First-principles data

[HSE06] monoclinic HfO₂ in P2₁/c, no. 14, pair made of substitutional Ca on the Hf site and the Li interstitial, charge 0, spin 1/2, about C1 symmetry, nucleus: Hf with 7 O at 2.07 to 2.17 Å, 2.07 Å from the atom with the most spin (remark: this charge is never the stable one): spin density integrated over the atom's Voronoi cell = -0.019 electrons, atomic s spin population ρs (PAW sphere) = -0.001 electrons, p-orbital spin population in the atom's PAW sphere = -0.001 electrons, atomic d spin population ρd (PAW sphere) = -0.019 electrons